First-principles data

Formula	Symmetry	Case	Theory	Result
CaIrSn3	I4mm	-	r2SCAN+SOC	volume 25.1 Å^3/atom
MgCd2Hg2Te5	Cm	-	LDA	theoretical electronic gap between occupied and empty levels 0.000 eV
hcp Y	P63/mmc	Zr substituting for Y, 1 in 36	TM	density of states within about 0.4 eV of the Fermi energy 1.679 states/eV per atom
Rb5Cl4I	C2/m	(100) surface, 20.5 Å film	HSE06	γ_surf 0.23 J/m²